DFT results

Task: estimate the LAK with a full core hole on r²SCAN geometries result for an O atom (neighbours Ga at 1.77 Å (which has 4 O), Ga at 1.80 Å (5 O)) in amorphous Ga2O3 (defect-free, quenched sample 4, 1 eV broadening, energy scale calibrated to ZnO's measured peak) (remark: not checked against measurements; a learned potential made the glass).
Answer: O K-edge σ_abs at peak 1 of 3 1.08 Mb, X-ray absorption cross-section σ at the 2nd of 3 O K-edge peaks 0.64 Mb and absolute height of the 3rd of 3 oxygen K-edge absorption peaks 0.37 Mb